the reaction 1/3 [CuCl]3(g) + 1/6 (CH3)3CNH2(g) → Cu(s) + 1/6 CH3CCH(g) + 1/6 HCN(g) + HCl(g) was studied in ωB97M-V with measured sublimation enthalpies (remark: this method missed its lab check), where its 298 K reaction enthalpy equals 0.75 eV.